Simulation summary

Task: estimate the MS2 result for Sr2ZrRuO6 [I4/m] (ε_biax = -2.4% in the (100) plane).
Answer: density of states N(E) averaged over approximately EF ± 0.2 eV 0.208 states/eV per atom, spin polarization near the Fermi level -99.57 % and largest on-site spin moment 1.424 Bohr magnetons

Task: estimate the LDA result for FeCoB2 [Pmn21].
Answer: density of states N(E) averaged over approximately EF ± 0.2 eV 0.655 states/eV per atom, spin polarization near the Fermi level -68.56 % and largest on-site spin moment 1.024 Bohr magnetons

Q: What does LDA give for D022-TiGa3 (lattice parameters set to TiAl3 values)?
A: The density of states N(E) averaged over approximately EF ± 0.2 eV is 0.387 states/eV per atom and the average Fermi velocity is 5.143 10⁵ m/s.

Task: estimate the r2SCAN result for Sn5Si3C2 [Cm].
Answer: density of states N(E) averaged over approximately EF ± 0.2 eV 0.333 states/eV per atom

Task: estimate the PBE+D3 result for Ag2PbSnS4 [C2/m] (uniaxially strained by +0.8% along [100]).
Answer: density of states N(E) averaged over approximately EF ± 0.2 eV 0.217 states/eV per atom

Q: What does PBE give for Mn6GeSi [P4/mmm] (lattice parameters set to Ru6GeSi values)?
A: The density of states N(E) averaged over approximately EF ± 0.2 eV is 0.908 states/eV per atom, the spin polarization near the Fermi level is -38.28 % and the largest on-site spin moment is 3.036 Bohr magnetons.

Q: What does PBEsol give for TiNiSi2 [P4/mmm] (ε_biax = -1.5% in the (110) plane)?
A: The density of states N(E) averaged over approximately EF ± 0.2 eV is 0.460 states/eV per atom, the average Fermi velocity is 4.152 10⁵ m/s, the strain energy per atom is 5.977 meV/atom and the mean biaxial stress (tension positive) is -5.052 GPa.

Q: What does PBEsol give for S [C2/m] (remark: doubtful: the k-mesh, or the interpolation on it, may be too coarse)?
A: The density of states N(E) averaged over approximately EF ± 0.2 eV is 0.170 states/eV per atom.

Q: What does vdW-DF-cx give for NiCoPt2 [Cmmm] (ε_biax = +1% in the (010) plane)?
A: The density of states N(E) averaged over approximately EF ± 0.2 eV is 1.313 states/eV per atom, the average Fermi velocity is 2.894 10⁵ m/s, the spin polarization near the Fermi level is -58.42 % and the largest on-site spin moment is 1.808 Bohr magnetons.

Task: estimate the PBEsol result for Co2NiAg [P3m1] (uniaxially strained by -0.5% along [0001]).
Answer: density of states N(E) averaged over approximately EF ± 0.2 eV 1.079 states/eV per atom, spin polarization near the Fermi level -69.38 %, largest on-site spin moment 1.669 Bohr magnetons, strain energy per atom 0.251 meV/atom and longitudinal stress in uniaxial tension (+) or compression (−) -1.284 GPa

Task: estimate the r2SCAN+rVV10 result for TiCrN2 [P4/mmm].
Answer: density of states N(E) averaged over approximately EF ± 0.2 eV 0.287 states/eV per atom, average Fermi velocity 6.271 10⁵ m/s, spin polarization near the Fermi level -22.66 % and largest on-site spin moment 2.563 Bohr magnetons

Q: What does PBEsol give for Mo6PtAl [Pm-3] (-3% uniaxial strain along [110])?
A: The density of states N(E) averaged over approximately EF ± 0.2 eV is 0.526 states/eV per atom, the strain energy per atom is 13.82 meV/atom and the longitudinal stress in uniaxial tension (+) or compression (−) is -9.797 GPa.